r2SCAN+rVV10 with HSE06 band edges predicts that hexagonal Ti (0001) on cubic MgO (100), coincidence cell 2 (remark: this method failed a lab check: a barrier's change between two metals on one substrate) has an Ec − EF at the interface of 1.88 eV and an EF − Ev at the interface of 4.81 eV.
HSE06+SOC predicts that Zn0.6875Mg0.3125S0.1875Se0.8125/ZnSe0.4375Te0.5625 on InP(001) has a CBO (ZnSe₀.₄₃₇₅Te₀.₅₆₂₅ relative to Zn₀.₆₈₇₅Mg₀.₃₁₂₅S₀.₁₈₇₅Se₀.₈₁₂₅) of 0.222 eV, a VBO (Zn₀.₆₈₇₅Mg₀.₃₁₂₅S₀.₁₈₇₅Se₀.₈₁₂₅ relative to ZnSe₀.₄₃₇₅Te₀.₅₆₂₅) of -0.814 eV, a calculated band gap Eg of Zn₀.₆₈₇₅Mg₀.₃₁₂₅S₀.₁₈₇₅Se₀.₈₁₂₅ of 2.48 eV and a calculated band gap Eg of ZnSe₀.₄₃₇₅Te₀.₅₆₂₅ of 1.89 eV.
r2SCAN+rVV10 with HSE06 band edges predicts that Pm-3m PbTiO3(100) on P4/nmm LaCuOSe(101), fit 2 has a VBO (PbTiO₃ relative to LaCuOSe) of -1.90 eV and a CBO (PbTiO₃ relative to LaCuOSe) of -1.82 eV.
r2SCAN predicts that Os/CdS (101̄0) has a specific interface energy γi of 1.95 J/m².
r2SCAN+rVV10 gives orthorhombic CuTe (001) grown on tetragonal Cu₂CdSnS₄ (001) a closest atomic contact across the interface of 2.85 Å and an interfacial dipole of -0.233 eV.
HSE06+SOC predicts that InAs0.1875P0.8125/In0.6875Al0.3125As on InP(001) has a CBO (In₀.₆₈₇₅Al₀.₃₁₂₅As relative to InAs₀.₁₈₇₅P₀.₈₁₂₅) of 0.0568 eV, a VBO (InAs₀.₁₈₇₅P₀.₈₁₂₅ relative to In₀.₆₈₇₅Al₀.₃₁₂₅As) of -0.220 eV, a calculated band gap Eg of InAs₀.₁₈₇₅P₀.₈₁₂₅ of 1.17 eV and a calculated band gap Eg of In₀.₆₈₇₅Al₀.₃₁₂₅As of 1.00 eV.
r2SCAN+rVV10 predicts that Pnma Sb2Se3(101) on P4/nmm BaZrN2(001) has an ideal work of separation of 0.465 J/m², a closest atomic contact across the interface of 3.09 Å and an interfacial dipole of 2.47 eV.
r2SCAN+rVV10 with HSE06 band edges gives cubic Nb (110) on trigonal HfS₂ (0001) (remark: this method failed a lab check: a barrier's change between two metals on one substrate) an Ec − EF at the interface of 0.233 eV and an EF − Ev at the interface of 1.61 eV.
r2SCAN+rVV10 with HSE06 band edges gives the cubic CaF₂ (111)/cubic BaF₂ (111) heterojunction a VBO (CaF₂ relative to BaF₂) of -0.408 eV and a CBO (CaF₂ relative to BaF₂) of 0.249 eV.
r2SCAN+rVV10 gives cubic KHgF₃ (100) grown on hexagonal MgTe (101̄0) an ideal work of separation of 1.94 J/m², a closest atomic contact across the interface of 1.88 Å and an interfacial dipole of -1.07 eV.
HSE06+SOC gives the Ga₀.₇₅In₀.₂₅As–AlAs heterointerface, coherently strained to (110)-oriented GaAs a CBO (AlAs relative to Ga0.75In0.25As) of 0.288 eV, a VBO (Ga0.75In0.25As relative to AlAs) of 0.705 eV, a calculated band gap Eg of Ga0.75In0.25As of 0.976 eV and a calculated band gap Eg of AlAs of 1.97 eV.
r2SCAN+rVV10 with HSE06 band edges gives the orthorhombic LaLuO₃ (111)/hexagonal AlN (101̄0) heterojunction a VBO (LaLuO₃ relative to AlN) of -0.341 eV and a CBO (LaLuO₃ relative to AlN) of 0.570 eV.